{"compound": "a-InGaZnO4 (cooling rate 3 K/ps)", "system": "In atom (neighbours O at 2.08, 2.22, 2.29, 2.38 and 2.39 Å; H at 1.79 Å; nearest metal Ga at 3.02 Å; 1.79 Å from the defect) at interstitial H (charge -1; as H on metal; nearest metals In at 1.8 Å, Ga at 2.1 Å, Ga at 2.6 Å, Ga at 2.8 Å and Ga at 2.8 Å)", "method": "r2SCAN", "remark": "such values missed their lab check, which had only other elements; a learned potential made the glass; usually not the lowest form at this charge; includes a lasting rearrangement of the glass", "quadrupole coupling C_Q of ¹¹⁵In [MHz]": -394, "field-gradient asymmetry η": 0.45}